With PBEsol, we obtain for Ti2PbC MAX phase (+1.5% equibiaxial strain in (0001), other strain components zero) an electronic DOS in a window of about ±0.2 eV centered on the Fermi energy of 0.561 states/eV per atom, an E_strained − E_unstrained of 6.178 meV per atom and an avg. in-plane stress (+ = tension) of 5.056 GPa. Calculations on body-centered cubic titanium with PBE yield an electronic DOS in a window of about ±0.2 eV centered on the Fermi energy of 2.310 states/eV per atom and a mean Fermi velocity ⟨v_F⟩ of 2.949 10⁵ m/s. With optB88-vdW, we obtain for HfGeSi (space group Fdd2) (using the TiGeSi cell parameters) an electronic DOS in a window of about ±0.2 eV centered on the Fermi energy of 0.282 states/eV per atom. With PBEsol, we obtain for the nickel cadmium germanide Ni4Cd3Ge3 (space group P2/m) (at p = 10 GPa) an electronic DOS in a window of about ±0.2 eV centered on the Fermi energy of 0.325 states/eV per atom. Calculations on L10 NiFe (space group P4/mmm) (+3% biaxial strain in the (110) plane) with PBEsol yield an electronic DOS in a window of about ±0.2 eV centered on the Fermi energy of 0.656 states/eV per atom, a mean Fermi velocity ⟨v_F⟩ of 4.436 10⁵ m/s, a spin polarization around the Fermi energy of -30.07 %, a maximum site-projected spin moment of 2.545 μ_B and an avg. in-plane stress (+ = tension) of 5.495 GPa. When unstrained Fe0.5Ni0.5 (alloy, Fm-3m) is measured, the ordered moment is 2.54 μB (single crystal, for Fe, 300 K, disordered, neutron scattering). With PBE, we obtain for the cobalt zirconium silicide Co2ZrSi6 (space group P-3m1) ((11-20) biaxial strain, ε = -1%) an electronic DOS in a window of about ±0.2 eV centered on the Fermi energy of 0.315 states/eV per atom, an E_strained − E_unstrained of 2.501 meV per atom and an avg. in-plane stress (+ = tension) of -2.682 GPa. Calculations on the tin molybdenum sulfide SnMoS4 (space group Cm) with optB88-vdW yield an electronic DOS in a window of about ±0.2 eV centered on the Fermi energy of 0.333 states/eV per atom. Calculations on MoVS2Te2 (space group P3m1) with r2SCAN+rVV10 yield an electronic DOS in a window of about ±0.2 eV centered on the Fermi energy of 0.154 states/eV per atom, a spin polarization around the Fermi energy of -42.17 % and a maximum site-projected spin moment of 0.949 μ_B.